Computed values

GdCa₂O₃ [#164]
functional: DFT-r2SCAN
G-modulus: 83.0 GPa
elastic modulus: 205 GPa
Poisson's ratio (μ): 0.23
D_calc: 5.65 g/cm^3
incompressibility K: 129 GPa
A^U: 0.15

IrNi₉Mn₂ [#123]
functional: DFT-r2SCAN
ωp: 5.44 eV
√⟨v_F²⟩: 4.52 ×10⁵ m/s
product of electrical resistivity ρ and carrier mean free path λ: 9.46 ×10⁻¹⁶ Ω m²
minimum plasma frequency: 5.03 eV
ωp,max: 5.63 eV
ρλ along the most favorable axis: 8.19 ×10⁻¹⁶ Ω m²

CuAgF₃ [#2]
functional: DFT-r2SCAN
me* (DOS): 13 m0
Nc at 300 K: 1.2e+21 per cm³
energy separation to the next conduction band of the same spin: 0.00 eV
hole mass: 5.7 m0
density of states effective mass of holes: 11 m0
effective DOS Nv (T = 300 K): 9.4e+20 per cm³

Ga₂MnSc₆ [#189]
functional: DFT-r2SCAN
g(EF): 0.64 per eV per atom